DFT results

PBEsol+DMFT predicts that a bismuth dopant on a manganese site (BiMn) in tetragonal AlMn (space group P4/mmm) (12.5% Bi doping) has a largest paramagnetic-state d-shell local moment at long times of 2.546 μ_B and an instantaneous d-shell moment (maximum over sites) of 2.941 μ_B. DFT (LDA) predicts that cubic Mo5Ti3 (space group Im-3m) (remark: doubtful: it includes the strain energy of another functional's geometry) has a formation enthalpy of -0.10 eV/atom. WC predicts that Cr substituting for Al in β-Al2TiO5 (space group Cmcm) (25% Cr) has a total magnetization of the cell of 3 μ_B and a largest on-site spin moment of 2.588 μ_B. HSEsol predicts that monoclinic Zn2HgTe3 (space group Cc) has a calculated smallest direct gap of 1.222 eV and a harmonic average of the effective mass of holes over crystal directions of 0.176 m0. DFT-HSE06 gives a (110)-oriented surface of tetragonal Mn4WNb5 (space group P4/mmm) (8.7 Å slab) (remark: doubtful) a magnetic moment per atom of 0.61 μ_B/atom. DFT-PBEsol gives triclinic ordered In0.25Al0.75P0.5As0.5 (space group P1) a calculated largest energy gap near the Fermi level of 0.954 eV and a calculated HOMO-LUMO energy gap ΔEHL of 0.954 eV. OFR2 gives an antimony dopant on a phosphorus site (SbP) in monoclinic WPO5 (space group C2/c) (1/4 substitution) (remark: doubtful: it includes the strain energy of another functional's geometry) an energy of substitution of 2.38 eV. HISS gives La4SnPbO10 (space group P2/m) a V/N of 13.6 Å³/atom. r2SCAN+D3(BJ)+SOC gives a (11-20)-oriented surface of rhombohedral MoNbHf2C4 (space group R3m) (4.8 Å slab) a density of states N(E) averaged over approximately EF ± 0.2 eV of 0.399 states/eV per atom. DFT-HSE06 predicts that a bismuth dopant on a palladium site (BiPd) (11-fold site) in trigonal Pd2Ge (space group P31m) (1/18 substitution) has a density of states N(E) averaged over approximately EF ± 0.4 eV of 0.186 states/eV per atom. DFT-r2SCAN predicts that a neutral O vacancy (site 2 of 3) in Mn3TeO8 (space group C2/m) (36-atom cell) (remark: not the ground state) has a density of states N(E) averaged over approximately EF ± 0.4 eV of 0.152 states/eV per atom, a degree of spin polarisation around EF of 97.92 %, a total magnetization of the cell of 33 μ_B and a largest on-site spin moment of 3.502 μ_B. DFT-r2SCAN predicts that a neutral rubidium-site vacancy (VRb) in orthorhombic ordered Cs0.5Rb0.5Li2Sb (space group Pmm2) (32-atom simulation cell) has a mean radial displacement of the defect's first coordination shell (positive outward) of -0.002 Å and a largest host-atom relaxation distance of 0.159 Å. r2SCAN+SOC predicts that trigonal La3P2S (space group P-3m1) has a V/N of 27.2 Å³/atom. DFT-r2SCAN gives orthorhombic Cu2GeSSe2 (space group Cmc21) a formation enthalpy of -0.32 eV/atom. DFT-PBEsol gives La2MnIr3 (space group R-3m) a density of states N(E) averaged over approximately EF ± 0.4 eV of 0.694 states/eV per atom, a degree of spin polarisation around EF of -9.81 % and a largest on-site spin moment of 2.857 μ_B. HISS predicts that a (010)-oriented surface of monoclinic ordered Mg0.25Cd0.5Zn0.25O (space group C2/m) (6.3 Å slab) has an electron affinity (EA) of 3.80 eV. PET-OMat-S (machine-learned potential) gives cubic IrNbMg2 (space group F-43m) a V/N of 16.7 Å³/atom. DFT-r2SCAN gives a (10-11)-oriented surface of mu-phase Ni6Ta7 (12.5 Å slab) a work function Φ of 4.34 eV. PET-OMat-S (machine-learned potential) predicts that wurtzite InAs (space group P63mc) has a bulk modulus K of 47 GPa. In the lab, InAs (F-43m) shows a bulk modulus of 61 GPa. DFT-HSE06 gives a (11-20)-oriented surface of rhombohedral ordered Ga0.8Al0.2P0.6As0.4 (space group R3m) (5.9 Å slab) a calculated electronic band gap of 1.01 eV. DFT-r2SCAN predicts that a neutral molybdenum-site vacancy (VMo) (site 3 of 4) in orthorhombic Cr3Mo5N8 (space group Pmm2) (32 atoms per supercell, pure elements as reference) (remark: doubtful: the cells may be in different spin or electronic states, so their differences needn't come from the stated change) has a formation energy of 1.14 eV. DFT-HSE06 gives a tin dopant on an aluminum site (SnAl) (next to 12 Ag) in triclinic Al3Ag7 (space group P-1) (1/9 substitution) (remark: doubtful) a density of states N(E) averaged over approximately EF ± 0.4 eV of 0.231 states/eV per atom. TASK predicts that a two-dimensional structure of rhombohedral CdAt2 (space group R-3m) (2L) has a harmonic average of the effective mass of holes over crystal directions of 0.703 m0. DFT-r2SCAN gives tetragonal Au6Si (space group P4/mmm) an a of 4.189 Å and a lattice parameter c of 7.032 Å.